First-principles data

1. fcc Rh Σ3(112)[1-10] symmetrical tilt grain boundary with F solute, most energetically favourable site, 1 impurity atom per 0.71 nm²: r2SCAN shortest F–Rh interatomic distance involving the solute 2.13 Å, F solute charge from Bader analysis -0.67 e, F solute Voronoi volume 15.1 Å3